the (101) tetragonal Ga$_{2}$SiSe surface in I$\bar{4}$2d (half a plane of Ga termination above Se, from the bulk band edges) was studied in hybrid DFT (HSE06), where its conduction band minimum below the vacuum level equals 3.38 eV.
A neutral missing strontium atom in rhombohedral SrCaO$_{2}$ in R$\bar{3}$m (in the strontium-rich limit) was studied in DFT (r2SCAN), where its energy of formation equals 8.05 eV.